Simulation summary

Task: estimate the DFT (PBEsol) result for Pb₆STe₅ (C2/m) (-2% biaxial strain in the (010) plane).
Answer: strain energy 7.759 meV per atom and half-trace of the in-plane stress tensor (compression negative) -1.951 GPa

Task: estimate the SevenNet-0 (machine-learned potential) result for lithium niobate-type magnesium titanium trioxide (+1.5% uniaxial strain along [1-100]).
Answer: strain energy 1.344 meV per atom and tension-positive uniaxial stress 2.704 GPa

Q: What does PET-OMat-S (machine-learned potential) give for Ba₂Ge₂AsP₃ (C2) (+0.8% uniaxial strain along [001])?
A: The strain energy is 0.374 meV per atom and the tension-positive uniaxial stress is 0.557 GPa.

Task: estimate the DFT (PBEsol) result for Y₃ZrRh₄ (P4/mmm) (-2% biaxial strain in the (001) plane) (remark: doubtful).
Answer: strain energy 10.74 meV per atom

Task: estimate the CHGNet 0.3.0 (machine-learned potential) result for KGaGeO₄ (I4̄) (-3% uniaxial strain along [110], other dimensions held).
Answer: strain energy 3.381 meV per atom and tension-positive uniaxial stress -2.088 GPa

Task: estimate the SCAN+rVV10 result for Ag₂SiTe₃ (Imm2) (-0.75% uniaxial strain along [100]).
Answer: strain energy 0.206 meV per atom and tension-positive uniaxial stress -0.288 GPa

Q: What does MACE-MPA-0 (machine-learned potential) give for FeSi-type chromium monosilicide (-3% uniaxial strain along [110])?
A: The strain energy is 8.974 meV per atom and the tension-positive uniaxial stress is -7.366 GPa.

Q: What does DFT (PBEsol) give for NiAgCuAl (Pmmm) (+3% biaxial strain in the (001) plane) (remark: doubtful)?
A: The strain energy is 13.01 meV per atom.

Task: estimate the DFT (PBEsol) result for BaAgBi (P6₃/mmc) (+3% biaxial strain in the (11-20) plane).
Answer: strain energy 11.78 meV per atom and half-trace of the in-plane stress tensor (compression negative) 1.946 GPa

Task: estimate the PET-MAD-S 1.6 (machine-learned potential) result for B2 rhodium aluminide (+2% biaxial strain in the (110) plane, other dimensions held).
Answer: strain energy 13.16 meV per atom and half-trace of the in-plane stress tensor (compression negative) 7.606 GPa

Q: What does PET-MAD-S 1.6 (machine-learned potential) give for cadmium hexafluorozirconate (CdZrF₆) (P3̄1c) (-1.5% biaxial strain in the (0001) plane, other dimensions held)?
A: The strain energy is 0.852 meV per atom and the half-trace of the in-plane stress tensor (compression negative) is -0.642 GPa.

Task: estimate the PET-OMat-S (machine-learned potential) result for Co₂Pt₂Ni₃ (R3̄m) (-3.6% uniaxial strain along [1-100], other dimensions held).
Answer: strain energy 20.93 meV per atom and tension-positive uniaxial stress -15.62 GPa